Formula, Symmetry, System, Method, Theoretical density [g/cm^3], Mean nearest-neighbour distance [Å], experimental value
CuAl2-type chromium diantimonide, I4/mcm, antiferromagnetic order between adjacent (110) planes, PBE, 7.905, 2.859, "CrSb2 (loellingite, Pnnm): density = 7.25 g/cm³ (80 K)"